{"formula": "tetragonal CoFe5Mn2", "sg": "I4/mmm", "case": "Al on the Co site, 1/4 substitution", "xc": "PBEsol+DMFT", "largest lasting moment of a d shell in the paramagnet [μB]": 3.062, "largest instantaneous moment of a d shell [μB]": 3.366}
{"formula": "LaScMn6Rh6P8", "sg": "P-6m2", "xc": "PET-OMat-S (machine-learned potential)", "energy of formation [eV per atom]": -0.81}
{"formula": "hexagonal S2TeZn3", "sg": "P6_3mc", "xc": "DFT (r2SCAN)", "volume [Å³ per atom]": 22.4}
{"formula": "tetragonal Ni2Se4Zn", "sg": "I4_1/amd", "case": "Ga on the Zn site, 1/4 substitution", "xc": "DFT (PBEsol)", "substitution energy [eV]": -0.08}
{"formula": "PdNi4", "case": "(110) film, about 8 Å thick ({210} on the underlying cubic axes), with Fe for the outermost Ni", "xc": "DFT (r2SCAN)", "work function [eV]": 3.91}
{"formula": "K3TaSeTe3", "sg": "R3m", "case": "neutral Ta-on-Te antisite, 32-atom cell, from the pure elements", "xc": "hybrid DFT (HSE06)", "defect formation energy [eV]": 7.19}
{"formula": "dicalcium manganate (Ca2MnO4)", "case": "(010)-oriented slab, ≈14-Å-thick layer with the outermost Ca substituted by Pb, indices in the ordered crystal's lattice basis", "xc": "DFT (LDA)", "ionization potential [eV]": 4.94}
{"formula": "orthorhombic Al4Rh3Ru", "sg": "Pmmm", "case": "neutral vacancy on the Ru sublattice, 32-atom simulation cell", "xc": "hybrid DFT (HSE06)", "density of states within about 0.4 eV of the Fermi level [states/eV per atom]": 0.186}